ordered LaAl0.75Ga0.25 (C2/m, #12) by DFT (r2SCAN) → volume 26.3 Å³/atom
TaRh5 (Cmmm, #65), ε_biax = +1% in the (010) plane by r2SCAN+SOC → density of states within about 0.2 eV of the Fermi level 0.750 states/eV per atom